DFT results

| compound | space group | system | method | remark | result | lab value |
|---|---|---|---|---|---|---|
| Mg3ZnTi2O8 | R-3m | - | rigid-ion Morse (force field) | - | bulk modulus 161 GPa | - |
| Al2GaN3 | Imm2 | +0.75% uniaxial strain parallel to [001] | DFT (r2SCAN) | - | lattice constant a 3.113 Å; lattice constant b 9.340 Å; lattice constant c 4.442 Å; density 4.261 g/cm³; mean distance to the nearest neighbour 1.898 Å; shortest distance from Ga to its first shell of neighbours 1.949 Å | - |
| Cd2MgSe2Te | Immm | - | TASK | doubtful: so small a gap may close between the k-points | calculated band gap 0.04 eV | - |
| S2Sc3Se | Immm | - | DFT-LDA | - | density of states within about 0.2 eV of the Fermi level 0.497 states/eV per atom | - |
| Hf4PdPt | P4/mmm | +2.4% strain along [001], no Poisson relaxation | r²SCAN+SOC | - | density of states within about 0.2 eV of the Fermi level 0.584 states/eV per atom; uniaxial stress, positive in tension 3.894 GPa | - |
| As7Ca5P | Cm | - | DFT (r2SCAN) | - | density 3.864 g/cm³; mean distance to the nearest neighbour 2.591 Å; lattice constant a 7.152 Å; lattice constant b 12.33 Å; lattice constant c 7.746 Å; β of the conventional cell 108.0 ° | - |
| O3SnSr | Cmcm | - | hybrid DFT (HSE06) | - | calculated band gap 4.19 eV | O3SnSr (Pnma): optical gap = 3.88 eV (298 K, direct allowed, undoped sample, UV-visible absorption) |
| F4Ge | I-43m | under an applied pressure of 4 GPa | r²SCAN+D3(BJ) | doubtful: two programs disagree under rVV10 | lowest optical phonon at the zone centre (negative if imaginary) 162.0 cm⁻¹ | - |
| TiNbSi3C5 | P3m1 | - | SevenNet-0 (machine-learned potential) | - | shear modulus (Hill average) 70.93 GPa; Young's modulus (Hill average) 189.8 GPa; elastic constant C11 310.1 GPa; elastic constant C12 132.9 GPa; elastic constant C13 145.4 GPa; elastic constant C33 290.3 GPa | - |
| CoMn2Zn | P4mm | under an applied pressure of 5 GPa | DFT (r2SCAN) | - | lowest optical phonon at the zone centre (negative if imaginary) 188.2 cm⁻¹ | - |
| FGeNSnSr6 | F-43m | at the lattice parameters of Sr6SnPbNF | hybrid DFT (HSE06) | - | lowest optical phonon at the zone centre (negative if imaginary) -36.94 cm⁻¹ | - |
| In4LuS8Sc | C2/m | -3% biaxial strain parallel to (010) | DFT (PBEsol) | - | density of states within about 0.4 eV of the Fermi level 0.374 states/eV per atom; energy relative to the unstrained cell 8.867 meV/atom; mean in-plane stress, positive in tension -1.772 GPa | - |